First-principles data

CrScTeO₆ in P321, #150
functional: derived from displacements and Berry phases for the dielectric response (r2SCAN)
lowest polar vibration: 129 cm⁻¹

CoCaSi₂O₆ in C2/c, #15
functional: derived from displacements and Berry phases for the dielectric response (r2SCAN+U)
lowest polar vibration: 121 cm⁻¹